Calculated properties

detailed balance with unit sticking on rev-vdW-DF2 run on CH2CO_ads on molybdenum (111) (remark: this method missed its lab check on binding energies) finished: log10 of the desorption rate constant in s⁻¹ (200 °C) = -10.3, log10 of the desorption rate constant in s⁻¹ (300 °C) = -5.5, log10 of the desorption rate constant in s⁻¹ (400 °C) = -2.1
detailed balance with unit sticking on optB88-vdW//rev-vdW-DF2 run on ZnF2_ads on ruthenium (0001) (remark: the same calculation in rev-vdW-DF2 missed its lab check on binding energies) finished: log10 of the desorption rate constant in s⁻¹ (200 °C) = -3.9, log10 of the desorption rate constant in s⁻¹ (300 °C) = -0.5, log10 of the desorption rate constant in s⁻¹ (400 °C) = 1.8
detailed balance with unit sticking on optB88-vdW//rev-vdW-DF2 run on adsorbed MoO2I2 on silicon-terminated MoSi2(10-11) (hexagonal polymorph) (remark: the same calculation in rev-vdW-DF2 missed its lab check on binding energies) finished: log10 of the desorption rate constant in s⁻¹ (200 °C) = -19.0, log10 of the desorption rate constant in s⁻¹ (300 °C) = -12.4, log10 of the desorption rate constant in s⁻¹ (400 °C) = -7.9
detailed balance with unit sticking on r2SCAN+rVV10//rev-vdW-DF2 run on SiH3N(CH3)2 adsorbed on Si-terminated C49-TiSi2(021) (axes a < c < b) (remark: the same calculation in rev-vdW-DF2 missed its lab check on binding energies; the surface itself rearranges) finished: log10 of the desorption rate constant in s⁻¹ (200 °C) = 5.0, log10 of the desorption rate constant in s⁻¹ (300 °C) = 7.4, log10 of the desorption rate constant in s⁻¹ (400 °C) = 9.1
detailed balance with unit sticking on rev-vdW-DF2 run on CH3C(CH3)NH_ads on rhodium (111) (remark: this method missed its lab check on binding energies) finished: log10 of the desorption rate constant in s⁻¹ (200 °C) = 1.7, log10 of the desorption rate constant in s⁻¹ (300 °C) = 4.6, log10 of the desorption rate constant in s⁻¹ (400 °C) = 6.6
detailed balance with unit sticking on optB88-vdW//rev-vdW-DF2 run on adsorbed I atom on W(110) (remark: the same calculation in rev-vdW-DF2 missed its lab check on binding energies) finished: log10 of the desorption rate constant in s⁻¹ (200 °C) = -23.3, log10 of the desorption rate constant in s⁻¹ (300 °C) = -16.8, log10 of the desorption rate constant in s⁻¹ (400 °C) = -12.2